Computed values

orthorhombic La4Co3O10 (lanthanum cobalt oxide) in Fmm2, no. 42 by r2SCAN+U => ρ 7.12 g/cm3, energy relative to competing phases 23 meV/atom, density of states at the Fermi energy 0.06 per eV per atom
orthorhombic ThSeS in Pnma, no. 62 by r2SCAN+rVV10 => ρ 8.03 g/cm3, energy relative to competing phases -67 meV/atom, E_coh per atom 6.29 eV/atom
rhombohedral sodium cyanate (NaOCN) in R3m, no. 160 by GGA-PBE => ρ 1.81 g/cm3, energy relative to competing phases 9 meV/atom, E_coh per atom 5.29 eV/atom; vs experiment: density = 1.937 g/cm³ (F5_1 type)
rhombohedral VMo4AlC4 (vanadium molybdenum aluminum carbide) in R3m, no. 160, non-spin-polarized by r²SCAN => ρ 7.60 g/cm3, E_coh per atom 6.36 eV/atom, density of states at the Fermi energy 0.40 per eV per atom
orthorhombic SiNH in Pmn21, no. 31 by r²SCAN => ρ 2.08 g/cm3, E_coh per atom 4.66 eV/atom
Li2UPd2 in I4/mmm by r²SCAN => ρ 8.90 g/cm3, energy relative to competing phases 72 meV/atom, E_coh per atom 3.70 eV/atom, density of states at the Fermi energy 0.65 per eV per atom
Bi2CoHfO6 in P21/c by r²SCAN => ρ 9.65 g/cm3, energy relative to competing phases 96 meV/atom, E_coh per atom 5.20 eV/atom
tetragonal BaLaNiO4 (barium lanthanum nickel oxide) in P4/mmm, no. 123 by r²SCAN => ρ 6.75 g/cm3, energy relative to competing phases 52 meV/atom, E_coh per atom 5.69 eV/atom, density of states at the Fermi energy 0.13 per eV per atom